DFT results

Q: What does rev-vdW-DF2 give for stepped Mo(321) with one top-plane Mo atom replaced by N (nitrogen relaxes away from the ideal site) (remark: this method missed its lab check on pure metals; metastable, as the impurity lies lower away from the site)?
A: The substitutional impurity formation energy (μ_N set by gaseous NH3 minus 3/2 H2, μ_Mo by bulk solid Mo) is -0.46 eV and the energy of the impurity at this site relative to the same kind of site 4.0 Å deep (negative means more stable here) is -2.67 eV.

Q: What does detailed balance with unit sticking on RPBE//rev-vdW-DF2 give for Si2H6 adsorbed on Si-terminated Mo3Si(110) (remark: the same calculation in rev-vdW-DF2 missed its lab check on binding energies; an adsorbate has partly split)?
A: The common logarithm of the desorption rate coefficient k_des in s⁻¹ at 200 °C is 9.5, the common logarithm of the desorption rate coefficient k_des in s⁻¹ at 300 °C is 10.9 and the common logarithm of the desorption rate coefficient k_des in s⁻¹ at 400 °C is 11.9.

Task: estimate the vdW-DF2 result for RuCpEt(CO)2 adsorbed on bare RuO2(110) (molecular adsorbate, areal density 0.85 nm⁻²).
Answer: shortest O(adsorbate)-Ru(surface) bond length 2.36 Å

Q: What does r2SCAN+rVV10//rev-vdW-DF2 give for an adlayer of CH3O on Al/Rh-terminated RhAl(110) (1.01 nm² cell) (remark: not checked against measurements; the surface itself rearranges; may be far too high, as forms that rebuild the surface were set aside)?
A: The adlayer formation energy per adsorbate at 11.9 nm⁻², from CH4(g), H2O(g) and H2(g) is 0.80 eV.

Task: estimate the r²SCAN result for an O atom (bonded to 2 In, 1 Ga and 1 Zn; 3.56 Å from the defect) at interstitial H (charge +1; as a hydroxyl; nearest metals Ga at 2.4 Å, Ga at 2.5 Å, In at 2.7 Å, Ga at 2.8 Å and In at 3.5 Å) in underdense amorphous InGaZnO4 of density 5.53 g/cm³ (remark: such values missed their lab check; a learned potential made the glass).
Answer: ¹⁷O quadrupole coupling C_Q (eQV_zz/h) -2.21 MHz and EFG tensor asymmetry 0.55

Q: What does HSE06 on r2SCAN geometries give for a Ga atom (bonded to 4 O; 3.11 Å from the defect) at interstitial H (charge -1; as H on metal; nearest metals Ga at 1.6 Å, Zn at 2.1 Å, Ga at 2.6 Å, Zn at 2.7 Å and Ga at 3.1 Å) in a-In–Ga–Zn–O with cation ratio In:Ga:Zn = 1:1:2 (remark: such values missed their lab check; a learned potential made the glass; usually not the lowest form at this charge; the sign means little, as η is near 1)?
A: The quadrupole interaction constant C_Q of the ⁷¹Ga nucleus is -14.0 MHz.

Task: estimate the CCSD(T)//PBE0-D3(BJ) result for the gas-phase reaction TiCl3(OMe) → TiHCl3 + HCHO (remark: not checked against measurements; the saddle lies below the separated products).
Answer: one-step activation enthalpy at 298 K 262.5 kJ/mol

Q: What does B2GP-PLYP-D3(BJ)//ωB97X-D3(BJ) give for the gas-phase dissociative ionization e⁻ + Al(SiH3)Cl → AlCl + SiH3⁺ + 2 e⁻ (remark: not checked against measurements)?
A: The thermodynamic threshold (T = 0 K) is 9.05 eV.

Q: What does RPBE on r2SCAN geometries give for Ge on Ta's site in amorphous Ta36Si14N50 (mean over sites) (remark: not checked against measurements; a learned potential made the glass; only 1 site gave a value)?
A: The ΔE_sub, reference: bulk Ge, bulk Ta is 2.00 eV.

Task: estimate the r2SCAN+rVV10 result for the reaction Si-O + H2O → Si-OH + H-O of one molecule with one Si-O bond in amorphous Zn2SiO4 network (at one 1.6 Å bond chosen for a low-energy saddle point, where the Si under attack has 4 O neighbours and the leaving O has 1 Si and 1 Zn, its other bond lying at 109° to this one) (remark: a learned potential made the glass; other bonds change too; the highest of 2 saddles).
Answer: transition-state ΔZPE with respect to the free molecule and the bare glass 0.09 eV

Q: What does optB88-vdW//rev-vdW-DF2 give for the reaction Ru(EtCp)(dmpd)* + H* → Ru(dmpd)* + EtCpH* on Ru(0001) (EtCpH: 1-ethylcyclopentadiene, dmpd: 2,4-dimethylpentadienyl) (remark: the same calculation in rev-vdW-DF2 missed its lab check; an adsorbed state has a lower form, perhaps behind a barrier; the path may rise further; only an estimate, as no saddle converged)?
A: The reaction barrier referenced to the separately adsorbed reactants is 1.04 eV.

Task: estimate the PBEsol on HSE06 geometries result for the N_{i} defect in monoclinic ZrO2 (charge +2, spin 1/2, about C1 symmetry, nucleus: Zr with 7 O at 2.04 to 2.46 Å, 3.3 Å from the atom with the most spin) (remark: the isotropic part lacks core polarization).
Answer: ⁹¹Zr anisotropic hyperfine coupling constant b (A∥ = a + 2b) -1.68 MHz

Task: estimate the LAK ΔSCF on r2SCAN geometries result for an O atom (neighbours Ga at 1.90 Å (which has 4 O), Ga at 1.94 Å (3 O), Zn at 1.97 Å (4 O), Zn at 2.12 Å (4 O); 2.9 Å from the defect) at interstitial H (charge -1; as H on metal; nearest metals Ga at 1.6 Å, Ga at 1.9 Å, Ga at 2.6 Å, Zn at 2.7 Å and Zn at 3.2 Å) in amorphous gallium zinc oxide with an atomic Ga:Zn ratio of 2:1 (remark: not checked against measurements; a learned potential made the glass; usually not the lowest form at this charge; without the cell's charged background, about 0.2 eV higher per unit of positive charge).
Answer: O 1s BE shift vs. mean O BE of the defect-free film 0.33 eV

Task: estimate the r2SCAN+SOC result for L12 TiRh3 (remark: not checked against measurements).
Answer: product of bulk resistivity and electron mean free path, ρ₀λ, for constant mean free path 7.15 ×10⁻¹⁶ Ω m²

Task: estimate the RPBE + a wind-force scattering model result for the hop of a single Pd impurity into an adjacent Ir vacancy in Ir (Fm-3m) (hop length 2.72 Å, hop vector (0, 0.5, 0.5) in units of the lattice vectors a, b, c) (remark: the same calculation in r2SCAN missed its lab check; the calculated sign isn't robust; its sign is often wrong in transition metals).
Answer: electron-wind coefficient K = Z*_wind ρ for current along the jump (negative for a push along the electron flow) -8 μΩ·cm

Task: estimate the binary-encounter-Bethe (BEB) theory on Hartree-Fock orbitals with an ωB97M-V threshold result for gaseous MgCp(SH) (name: (cyclopentadienyl)(sulfanyl)magnesium) (remark: not checked against measurements).
Answer: Maxwellian electron-impact ionization rate coefficient at Te = 2 eV 8.3e-16 m³/s, Maxwellian electron-impact ionization rate coefficient at Te = 3 eV 5.6e-15 m³/s, Maxwellian electron-impact ionization rate coefficient at Te = 5 eV 3e-14 m³/s and Maxwellian electron-impact ionization rate coefficient at Te = 10 eV 1.4e-13 m³/s